| Compound | Symmetry | Theory | Remark | Net magnetic moment [μB/atom] | experimental value |
|---|---|---|---|---|---|
| ScRh₂Sn | No. 139 | r2SCAN meta-GGA | - | 0.00 | - |
| Heusler Fe₂TiSn | No. 225 | r2SCAN meta-GGA | - | 0.00 | - |
| TlSnNb2S4 | P-3m1 | GGA-PBEsol | - | 0.00 | - |
| CsTaSb₂ | No. 122 | HSE06+D3 | - | 0.00 | - |
| W₃Te₄ | No. 148 | r2SCAN+rVV10 | - | 0.00 | - |
| Y₂₀Hf₉N₃₂ | No. 8 | HSE06 hybrid DFT | - | 0.00 | - |
| Sc₇N₉ | No. 123 | r2SCAN meta-GGA | - | 0.00 | - |
| AgIrO2 | R-3m | r2SCAN meta-GGA | - | 0.00 | - |
| CuAl2-type Fe₂B | - | revTPSS | - | 1.27 | saturation moment per atom = 1.27 μB (CuAl2 type) |
| AuIn15Mo8O48 | Cm | r2SCANh | - | 0.00 | - |
| Nb5WTe4 | Cmmm | r2SCAN+rVV10 | - | 0.00 | - |
| Mg11BeSi12SbAs23 | P1 | r2SCANh | - | 0.00 | - |
| LiSc₂Te₄ | No. 227 | r2SCAN+rVV10 | - | 0.00 | - |
| Ti₁₂O₂₃(O₂) | No. 12 | r2SCAN meta-GGA | - | 0.00 | - |
| Cs₆Br₇ | No. 10 | r2SCAN+rVV10 | - | 0.00 | - |
| CsScTe₂ | No. 15 | r2SCAN meta-GGA | - | 0.00 | - |
| Mg₂HgZnO₄ | No. 31 | HSE06 hybrid DFT | - | 0.00 | - |
| K₂O₂ | No. 189 | r2SCAN meta-GGA | - | 0.00 | - |
| Cu₂VI₅ | No. 8 | r2SCAN meta-GGA | the magnetic order is undecided | 0.26 | - |
| TaV₂C₂As₂ | No. 164 | GGA-PBEsol | - | 0.00 | - |
| LiCrVO₄ | No. 74 | r2SCAN+U | the magnetic order is undecided | 0.00 | - |
| Hg2ZnBeS4 | I-4 | r2SCAN meta-GGA | - | 0.00 | - |
| SrCO₃·H₂O | No. 63 | r2SCAN+rVV10 | - | 0.00 | - |
| Cu2GaAlTe4 | I-4 | r2SCAN meta-GGA | - | 0.00 | - |